Computed values

| Crystal | Space group | Theory | Bulk elastic modulus [GPa] | observed |
|---|---|---|---|---|
| tetragonal KAgAl3 | I4mm, no. 107 | r2SCAN meta-GGA | 48 | - |
| cubic Tl2Ti2O7 | Fd-3m, no. 227 | r2SCAN meta-GGA | 181 | - |
| Mg4Ag11Be | I4/mmm | r2SCAN meta-GGA | 89 | - |
| Y3CTe | Pm-3m | r2SCAN+rVV10 | 79 | - |
| rhombohedral In7Te10 | R32, no. 155 | r2SCAN+rVV10 | 20 | - |
| α-boron | R-3m, no. 166 | r2SCAN meta-GGA | 215 | B (phase not stated): bulk modulus 178 GPa (isothermal) |
| Ti2ON | R-3m | r2SCAN meta-GGA | 252 | - |
| Ni15MnO16 | P-1 | r2SCAN+U | 208 | - |
| trigonal CaGaAlSi | P-3m1, no. 164 | r2SCAN meta-GGA | 60 | - |
| triclinic Mg4CoV3P16O48 | P1, no. 1 | r2SCAN+U | 67 | - |
| monoclinic Dy2Pt2O7 | P21, no. 4 | r2SCAN meta-GGA | 180 | - |
| orthorhombic AgTi2O5 | Cmcm, no. 63 | r2SCAN meta-GGA | 175 | - |
| hexagonal niobium carbide | P63/mmc, no. 194 | r2SCAN meta-GGA | 312 | NbC (Fm-3m): bulk modulus 300 GPa (ultrasonic) |
| orthorhombic NaRh2O4 | Pmmn, no. 59 | r2SCAN meta-GGA | 84 | - |
| Pb2O3 | R-3 | r2SCAN meta-GGA | 35 | - |
| trigonal Na8Ba3SrMg4(PO4)8 | P-3, no. 147 | r2SCAN meta-GGA | 89 | - |